DFT-r2SCAN predicts that tetragonal Au5GeMg (P4/mmm) has a formation energy per atom of -0.1 eV per atom.
r2SCAN+rVV10 predicts that monoclinic AuF6H (C2) has a hole effective mass at 3° from the normal to the bc plane of 3.4 m_0 and an effective mass of holes at 3° to the c-axis of 16 m_0.
DFT-r2SCAN predicts that orthorhombic Bi3Pd13 (Amm2) has an average QTAIM charge of Pd of -0.16 e and an average QTAIM charge of Bi of 0.68 e.
DFT-r2SCAN gives tetragonal OsSi2Zr2 (P4/mbm) a Zr 4d PDOS per atom integrated over occupied states of 3.1, a zirconium 4d band centre (filled states only, Fermi level at zero) of -2.39 eV, an Os 5d PDOS per atom integrated over occupied states of 7.1, an osmium 5d band centre (filled states only, Fermi level at zero) of -2.50 eV, a Si 3p PDOS per atom integrated over occupied states of 2.9 and a silicon 3p band centre (filled states only, Fermi level at zero) of -3.62 eV.